Computed values

compound; space group; case; method; result
rhombohedral Zn2HgS2Se(11-20) slab; R3m; film 7.9 angstroms in thickness; r2SCAN+D3(BJ); IP 5.9 eV
Bi2Sb4Se3Te6; P3m1; neutral Te vacancy (site 1 of 6), 45-atom cell; HSE06+D3(BJ); "calculated max. energy gap near E_F 0.275 eV; calculated electronic gap between occupied and empty levels 0.275 eV"
Ca2Cu3Zn; P63/mmc; (10-10) surface, 13.8 Å film; HSE06; DOS near E_F (about ±0.2 eV) 0.450 states/eV per atom
hexagonal CoRu4Mo; P-6m2; -; r2SCAN; ΔH_f 0.1 eV atom⁻¹